Crystal; Space group; Case; Method; Result
KLaC2O6; Pmn21; (100) surface, 7.7 Å film; GGA-PBEsol; "nearest-neighbor distance averaged over all atoms 1.521 Å; slab thickness between the outermost nuclei 7.194 Å; closest atom–atom distance 1.236 Å"
SnZrS4; P2/m, no. 10; sheet, 1 layer thick; LDA; valence band maximum below the vacuum level 6.7 eV
AlBNP; P3m1, no. 156; -; LDA; "calculated max. energy gap near EF 1.251 eV; calculated E_gap (HOMO-LUMO) 1.251 eV"
Cs; P63/mmc; (0001) surface, 8.8 Å film; GGA-PBE; average DOS within approximately ±0.2 eV of the Fermi level 1.202 states/eV per atom